First-principles data

1. wurtzite MgSe, -0.75% uniaxial deformation along [11$\bar{2}$0]: GLLB-SC hole mass (harmonic mean over directions) 0.693 m_e
2. In$_2$NbO$_8$Sb [No. 3]: DFT (LDA) (remark: doubtful) hole mass (harmonic mean over directions) 1.783 m_e
3. C$_4$H$_4$GaI$_3$N$_2$ [No. 2], (010) biaxial strain, ε = -3.6%: rVV10 (remark: doubtful) hole mass (harmonic mean over directions) 1.327 m_e
4. NaAu3ZrTe4 [Imm2]: DFT (PBEsol) (remark: doubtful) hole mass (harmonic mean over directions) 0.294 m_e
5. Au$_2$PbSe$_4$Si [No. 23], in the BaAu$_2$SiSe$_4$ lattice: optB88-vdW hole mass (harmonic mean over directions) 0.466 m_e
6. PbSe$_3$Ti [No. 38]: DFT (r2SCAN) hole mass (harmonic mean over directions) 0.724 m_e
7. AcLaSeTe$_3$Tl$_2$ [No. 12], (001) biaxial strain, ε = +0.5%: DFT (PBEsol) hole mass (harmonic mean over directions) 0.271 m_e, energy relative to the unstrained cell 0.255 meV/atom, mean in-plane stress, positive in tension 0.226 GPa
8. BaGa2B2O7 [R32]: DFT (r2SCAN) (remark: doubtful) hole mass (harmonic mean over directions) 8.591 m_e
9. C$_4$F$_6$ [No. 166], under an applied pressure of 4.5 GPa: r2SCAN+D4 (remark: doubtful) hole mass (harmonic mean over directions) 5.197 m_e
10. rhombohedral perovskite GaLaO$_3$, strained +5.4% in shear between [0001] and [1$\bar{1}$00]: WC hole mass (harmonic mean over directions) 1.250 m_e
11. BrF$_2$Rb [No. 166]: DFT (PBEsol) hole mass (harmonic mean over directions) 2.712 m_e, elastic constant C11 21.01 GPa, elastic constant C12 11.85 GPa, elastic constant C13 13.08 GPa, elastic constant C33 22.90 GPa
12. Mg2HgZnTe4 [Pm]: DFT (PBEsol) hole mass (harmonic mean over directions) 0.151 m_e